Crystal & Symmetry & System & Theory & Remark & Result \\
\hline
BaGe$_{2}$Mg$_{2}$ & I4/mmm, tetragonal & point defect Pb$_\text{Mg}$, 1 of 10 replaced & r²SCAN & - & substitution energy 1.08 eV \\
CSi$_{3}$Sn$_{2}$ & Cm, monoclinic & point defect V$_\text{C}^{0}$, 36-atom simulation cell & HSE06 & - & N(E) within ~0.4 eV of E$_{F}$ 0.104 states/eV per atom \\
monazite-type AsLaO$_{4}$ & P2$_{1}$/c, monoclinic & point defect Ge$_\text{As}$, 1 of 4 replaced & r2SCAN+D3(BJ) & doubtful: it includes the strain energy of another functional's geometry & substitution energy 1.60 eV \\
Nb$_{3}$S$_{4}$ & P6$_{3}$/m, hexagonal & - & optB88-vdW & - & N(E) within ~0.4 eV of E$_{F}$ 0.449 states/eV per atom \\
Cd5Hg3Se4Te4 & Pm & Ga substituting for Hg (site 1 of 3), 1 in 6 & HSE06 & doubtful: it includes the strain energy of another functional's geometry & substitution energy 0.13 eV \\
Co$_{10}$FeMn$_{3}$ & Pm, monoclinic & - & r²SCAN & doubtful & E$_{form}$ 0.05 eV per atom \\
Mg2AlIn3Te8 & C2 & - & WC & doubtful: it includes the strain energy of another functional's geometry & mixing enthalpy with respect to Ama2 MgAl$_{2}$Te$_{4}$ and Ama2 MgIn$_{2}$Te$_{4}$ 0.002 meV per atom \\
Ge$_{2}$La$_{5}$Te & Fmmm, orthorhombic & point defect V$_\text{Ge}^{0}$ (site 1 of 2), 32-atom host supercell, chemical potentials taken from the elemental phases & TM & doubtful: it includes the strain energy of another functional's geometry & E$_{f}$ 2.79 eV \\
NTa & P-62m, hexagonal & - & rev-vdW-DF2 & - & N(E) within ~0.4 eV of E$_{F}$ 0.112 states/eV per atom \\
Ga$_{2}$Ir$_{2}$La & I4/mmm, tetragonal & point defect Sn$_\text{Ga}$, 1 of 10 replaced & r²SCAN & - & substitution energy 0.65 eV \\
BeCl$_{6}$SbTl & P3, trigonal & two-dimensional structure, N = 2 layers & r2SCAN+rVV10 & - & effective mass of electrons 6.62 m₀ \\
MgRhZr & Pnma, orthorhombic & point defect Cu$_\text{Rh}$, 1 of 8 replaced & GGA-PBEsol & - & substitution energy 1.34 eV \\
LiSrMgSiN3 & C2/m & - & r²SCAN & - & m$_{h}$* (harmonic average over directions) 1.920 m₀ \\
Ba2Sn3O8 & C2/m & - & GGA-PBEsol & - & min. optical phonon freq. at Γ (imag. as negative) 92.70 cm^-1 \\
FeMnS$_{3}$ & P2$_{1}$/m, monoclinic & (100) facet, d$_{slab}$ = 11.1 Å & r²SCAN & doubtful: the cell isn't fully relaxed & magnetic moment 1.29 μB per atom \\
In3Ga3STe5 & - & neutral Ga vacancy (next to 1 In and 3 Te) in a sheet, 60-atom cell & GGA-PBEsol & doubtful & ionization potential 5.13 eV \\
Ru3NiAl6 & Amm2 & - & HISS & - & N(E) within ~0.4 eV of E$_{F}$ 0.215 states/eV per atom \\
CsKPtTe$_{2}$ & Imm2, orthorhombic & - & r²SCAN & - & bulk modulus 24 GPa \\
(110)-oriented tetragonal In2AsBi surface & I-42d & 9.2-Å-thick slab & HSE06 & doubtful: it includes the strain energy of another functional's geometry & specific surface energy 0.38 J/m^2 \\
IrO$_{4}$Ti & I4$_{1}$md, tetragonal & - & GGA-PBEsol & without LO-TO splitting & ω$_{max}$(Γ) 742 cm^-1 \\
CrPt$_{12}$Ti$_{3}$ & P4/mmm, tetragonal & point defect V$_\text{Pt}^{0}$ (site 3 of 5), 32-atom simulation cell & r²SCAN & - & average outward breathing displacement of the defect's nearest neighbours -0.039 Å; largest displacement magnitude among host-lattice atoms 0.068 Å \\
Mn$_{5}$Nb$_{6}$Ru & Immm, orthorhombic & (001) facet, d$_{slab}$ = 19.4 Å & LDA & - & work function Φ 4.61 eV \\
O'3-NaNiO$_{2}$ & - & (100) facet, d$_{slab}$ = 7.5 Å & GGA-PBEsol & - & work function Φ 5.28 eV \\
BaCoSi & P4/nmm, tetragonal & (100) facet, d$_{slab}$ = 9.7 Å & r²SCAN & - & magnetic moment 0.10 μB per atom \\